Task: estimate the r2SCAN result for K4NO4(NO3) in Cm.
Answer: E_form -1.1 eV atom⁻¹

Q: What does VASP (PBEsol with hybrid band edges) give for Ga-doped Ge with a doping level of 10^20.27 cm⁻³ and a growth temperature of 720 °C (remark: in holes, at the solubility limit)?
A: The common logarithm of the doping limit per cubic centimetre is 20.51.